First-principles data

HSE06 predicts that NaTlCdTe2 (sodium thallium cadmium telluride) (space group C2/m, #12) has a computed largest eigenvalue gap in the neighborhood of the Fermi level of 1.653 eV and a computed gap between the highest occupied and lowest unoccupied levels of 1.653 eV.